With DFT-HSE06, we obtain for the (S<sub>C</sub> + V<sub>C</sub>) complex in 4H-SiC (4H polytype, charge +1, spin 1/2, on the hexagonal site of C and the quasi-cubic site of C, about Cs symmetry, nucleus: C with 4 Si at 1.87 to 2.01 Å, 3.46 Å from the atom with the most spin, mean of 2 alike) a smallest-magnitude principal component of the carbon-13 HFC tensor of 31.1 MHz, an A(¹³C) principal value (second largest in magnitude) of 31.4 MHz, a largest-magnitude principal component of the carbon-13 HFC tensor of 45.1 MHz and a core contribution to A<sub>iso</sub>(¹³C) of -4.54 MHz.

With PBEsol ΔSCF on r2SCAN geometries, we obtain for the (Ge<sub>Zr</sub> + Hf<sub>Zr</sub>) complex in m-ZrO<sub>2</sub> (charge -2, atom: O with 1 Ge at 2.03 Å, 1 Zr at 2.05 Å and 1 Hf at 2.07 Å, 2.0 Å from the defect) (remark: such values missed their lab check) a ΔE<sub>B</sub>(O 1s) relative to the same site in the perfect lattice of -0.36 eV and a ΔE<sub>B</sub>(O 1s) relative to the perfect-crystal O site average of -0.58 eV.

Calculations on the dissociation of adsorbed SiH<sub>3</sub>SiHSiH<sub>3</sub> into adsorbed SiH<sub>3</sub>SiH and SiH<sub>3</sub> on the Si-terminated Mo<sub>5</sub>Si<sub>3</sub>(110) surface with r2SCAN+rVV10//rev-vdW-DF2 (remark: not checked against measurements) yield a ΔE of reaction with adsorbates at infinite separation of -1.16 eV.

With PBEsol on HSE06 geometries, we obtain for Y on Al's site next to interstitial O in alpha-Al2O3 (R-3c) (charge +1, spin 1/2, about C1 symmetry, nucleus: O with 4 Al at 1.86 to 2.03 Å, 2.33 Å from the atom with the most spin) a ¹⁷O A<sub>iso</sub> of -16.9 MHz, an axial component of the ¹⁷O hyperfine tensor, (A∥ − A<sub>iso</sub>)/2 of -20.1 MHz, an electric quadrupole interaction constant eQV_zz/h of O-17 of 1.30 MHz and a Voronoi spin population of the atom of 0.123 electrons.

Calculations on the aqueous cleavage of the Sn-O bond of Sn(CH3)(OH)2-OSn(OH)2CH3 (a cluster model of a tin-oxo resist) by HO2⁻ (keeping its O-O bond) (extra explicit waters: 3, etchant: 1 M, path: new group binds to the metal first) with ωB97M-V/SMD//B3LYP-D4 (remark: this method missed its lab check; includes the metal's uptake of water; the metal may hold too few waters; forms with a further bridge, which can be much lower, were left out) yield a G(reactant complex) − G(separated reactants) at 25 °C of -57.9 kJ mol⁻¹, a Gibbs free energy of the first transition state (Sn-O bond formation and 2 H transfers) relative to the separated reactants at 25 °C of -23.0 kJ mol⁻¹, an intermediate free energy referenced to the free reactants (bond not yet broken, entering group other than water bonded to the metal, 25 °C) of -48.9 kJ mol⁻¹, a free energy of the second transition state (Sn–O bond breaking) relative to the isolated reactants at 25 °C of -26.9 kJ mol⁻¹ and a relative free energy of the product complex (PC) at 25 °C, with the sum of the isolated reactants set to zero of -29.0 kJ mol⁻¹.

With r2SCAN-D4/SMD//B3LYP-D4, we obtain for the aqueous cleavage of the Si-O bond of Si(OH)3-OGe(OH)3 (a cluster model of SiGe's oxide) by OH⁻ with N(CH3)4⁺ (3 extra explicit H2O, [preassociated etchant] = 1 M, associative mechanism) (remark: this method missed its lab check; the change with temperature is unreliable) a log10 k (Eyring, per bond, k in s⁻¹, 80 °C, 1 M preassociated etchant) of 6.1.

With PW6B95-D3(BJ)//ωB97X-D3(BJ), we obtain for the reactant complex of the gas-phase ligand exchange WHBr4 + AlH3 → WH2Br3 + AlH2Br (doublet) (remark: not checked against measurements; strong spin-orbit coupling is left out) a relative enthalpy at 298 K (vs. separated reactants) of -118.2 kJ mol⁻¹.

Calculations on an O atom (in C5H7O2; bonded to C; accepting 3 H bonds from O) of reacted acetylacetone (enol) (split into C5H7O2 (on Hf) and H (on O)) on hydroxylated monoclinic HfO2(-111), with 2.3 terminal OH, 2.3 bridging OH and 2.3 H2O per nm² (coverage 0.76 per nm²) with HSE06 ΔSCF on r2SCAN+rVV10 geometries (remark: its lab check passed, but had no case like this; other products may be lower) yield an O 1s BE (vs. E<sub>vac</sub> of the adsorbate-free surface, one-point calibration to experiment) of 536.16 eV and an E<sub>B</sub>(O 1s) − E<sub>B</sub>(substrate O 1s) of 1.44 eV.

With PBE0-D3(BJ) on a saddle from the learned potential OrbMol-v2, we obtain for the gas-phase oxidative addition Ru(CH3)Cp(CO) + CH4 → RuH(CH3)2Cp(CO) (remark: not checked against measurements; DFT didn't confirm this saddle) a TS electronic energy relative to the isolated reactants (singlet surface, step 1 of 2) of -9.8 kJ mol⁻¹.

Calculations on V in solid solution in ZrN (Fm-3m, #225) (rich limits from the elemental reference phases or the onset of spontaneous vacancy formation, neglecting secondary compound phases) with DFT-r2SCAN (remark: not checked against measurements) yield an activation energy for interstitial diffusion at equilibrium under Zr-rich conditions, referenced to the most stable site of 7.37 eV and an activation energy for interstitial diffusion at equilibrium under N-rich conditions, referenced to the most stable site of 9.58 eV.

With DFT-r2SCAN, we obtain for ScAl<sub>3</sub> (Pm-3m, #221) (L1₂ structure, uniaxial-stress compression along [111]) a stored elastic energy at 0.8% strain in compression of 0.7 meV/atom, a stored elastic energy at 2% strain in compression of 4.5 meV/atom, a stored elastic energy at 4% strain in compression of 18.3 meV/atom, a stored elastic energy at 6% strain in compression of 42.3 meV/atom, a stored elastic energy at 8% strain in compression of 77.8 meV/atom and a stored elastic energy at 10% strain in compression of 126.2 meV/atom.

With DFT-r2SCAN, we obtain for a Zn<sub>Al</sub> center in AlInP<sub>2</sub> (P-4m2, #115) a net atomic charge of Zn from Bader analysis, defect charge state 0 of 0.69 e and a net atomic charge of Zn from Bader analysis, defect charge state -1 of 0.69 e.

With DFT-HSE06, we obtain for Si substituting for Al near the a-Al<sub>2</sub>O<sub>3</sub>/a-SiO<sub>2</sub> interface (4.9 Å into the amorphous Al2O3 from interface 2, at a site bonded to 5 O, Fermi level at the VBM of amorphous Al2O3, against Si and fcc Al) (remark: one site in one model; includes a wider rearrangement of the stack; not converged with the cell's size; a hybrid's energy for a metal is a doubtful reference; not checked against measurements) a defect formation energy E<sub>f</sub> for q = -1 of 7.93 eV.

With harmonic transition-state theory on RPBE//rev-vdW-DF2, we obtain for the reaction cyclo[C(CHC)CCHCHCH]* → cyclo[C(CH)CCHCHCH]* + C* on Al-terminated Ni2Al3(10-11) a log10(k<sub>f</sub>/s⁻¹) at 200 °C of 1.9, a log10(k<sub>f</sub>/s⁻¹) at 300 °C of 3.8, a log10(k<sub>f</sub>/s⁻¹) at 400 °C of 5.2 and a log10 of the reverse reaction rate per site in s⁻¹ at unit coverages and 300 °C of 2.2.

Calculations on a C atom (bonded to 3 H and C; C-C 1.53 Å) of intact adsorbed Ru(EtCp)2 on bare β-Si<sub>3</sub>N<sub>4</sub> (0001) surface (surface coverage 0.67 nm⁻²) with r2SCAN on r2SCAN+rVV10 geometries (remark: the surface is metastable, as it has a lower form; partly dissociated, with a bond stretched by over 18%) yield an initial-state Bader charge of C (no core hole) of 0.00 e, a Bader charge on C in the core-hole state, including the charge of the hole of -1.09 e and an increase in the adsorbate's Bader electron population with the core hole (an overestimate of the charge transfer) of 0.18.

Calculations on the (V<sub>N</sub> + H<sub>i</sub>) complex in BN (F-43m, #216) (C3v-symmetric defect, net charge 0) with RPBE at r2SCAN's lattice yield a d(H–B) at the defect of 1.112 angstrom.

Calculations on an O atom (bonded to 1 Ga and 2 Zn at 1.85 to 1.96 Å) in amorphous multicomponent oxide with In, Ga and Zn cations in a mole ratio of 1:3:6 (sample 7, generated by quenching, no defect introduced) with LAK on r2SCAN geometries (remark: such values missed their lab check; a learned potential made the glass) yield a C_Q (e²qQ/h) of ¹⁷O of 5.05 MHz.

With LAK on r2SCAN geometries, we obtain for an O atom (of a hydroxyl; neighbours Ga at 2.00 Å (which has 5 O), In at 2.22 Å (6 O), In at 2.32 Å (5 O); H at 0.991 Å; 0.99 Å from the defect) at interstitial H (charge +1; as a hydroxyl; nearest metals Ga at 2.5 Å, Ga at 2.6 Å, In at 2.8 Å, Ga at 2.8 Å and In at 2.9 Å) in non-crystalline In-Ga oxide of metal composition In:Ga = 1:5 (remark: such values missed their lab check; a learned potential made the glass) a C_Q (e²qQ/h) of ¹⁷O of -5.24 MHz and an electric field gradient asymmetry parameter of 0.73.

With PBEsol on HSE06 geometries, we obtain for the model's 48 Ga atoms bonded to four As in the GaAs in a stack of coherent epitaxial film of AlAs on the (001) surface of GaAs (remark: atoms' shifts narrowly missed their lab check; one small model of the interface) a mean initial-state Ga 2p core-level shift (CLS), referenced to the average BE inside the GaAs of 0.01 eV, a lowest initial-state shift ΔE<sub>B</sub> of the Ga 2p level relative to its mean in the interior of the GaAs of -0.01 eV and a highest initial-state contribution to the Ga 2p XPS shift from the mean line inside the GaAs of 0.03 eV.

Calculations on the (Zr<sub>Y</sub> + V<sub>O</sub>) complex in cubic Y<sub>2</sub>O<sub>3</sub> (lowest-energy configuration for each charge state) with DFT-HSE06 (remark: not checked against measurements) yield a lowest principal value of the defect elastic dipole, q = +1, Fermi energy at the valence-band maximum (expansion positive) of -6.9 eV, a middle of the three eigenvalues of the elastic dipole P, charge state q = +1, Fermi level pinned at the VBM, P > 0 for expansion of -5.3 eV and an elastic dipole tensor, max. principal value (q = +1, E<sub>F</sub> at VBM, > 0 for expansion) of -3.5 eV.

Calculations on a vacancy of Mg in MgO (Fm-3m) (net spin 1 μB at charge -1 and 0 μB at charge -2) with HISS yield a configuration coordinate displacement ΔQ for the -1/-2 transition of 1.69 amu^½ Å and a largest shift in atomic position between the relaxed -1 and -2 charge states of 0.16 angstrom.

Calculations on a Ga atom (bonded to 4 O; 2.70 Å from the defect) at interstitial H (charge +1; as a hydroxyl; nearest metals Ga at 2.5 Å, In at 2.6 Å, Ga at 2.7 Å, Ga at 2.8 Å and In at 3.2 Å) in amorphous In-Ga oxide (In:Ga = 1:2) with DFT-r2SCAN (remark: not checked against measurements; a learned potential made the glass; without the cell's charged background, about 0.2 eV higher per unit of positive charge; with the core hole its sign may differ) yield an initial-state Ga 1s core-level binding energy shift relative to the Ga average in the defect-free film of 0.01 eV and an initial-state Ga 1s core-level binding energy shift relative to the same atom in the defect-free structure of 0.09 eV.

Calculations on MoF<sub>6</sub> (g) + 2 Al(CH<sub>3</sub>)<sub>3</sub> (g) = Mo (s) + 2 AlF<sub>3</sub> (g) + 3 C<sub>2</sub>H<sub>6</sub> (g) with CCSD(T) with measured sublimation enthalpies yield a 298 K reaction enthalpy of -10.41 eV.

Calculations on interstitial fluorine just below the Si/Ti-terminated (0001) surface of Ti<sub>5</sub>Si<sub>3</sub> (F adlayer at 4.2 at./nm² (2 at./cell), most weakly held atom buried at its energetically preferred site no more than 2.15 Å down, rest of the layer still on the surface) with rev-vdW-DF2 (remark: run without spin, though it may be magnetic) yield a wavenumber ν̃ of the lowest of three localised fluorine vibrations in a static lattice of 228 cm^-1, a middle of three vibrational eigenfrequencies with only the F atom free to move of 239 cm^-1 and a F local vibrational mode (LVM) frequency, highest of three, host frozen of 310 cm^-1.